TlDyTe$_2$(0001) slab (R$\bar{3}$m), another cut by r2SCAN+rVV10 (remark: may be polar) => surface energy 0.72 J m⁻²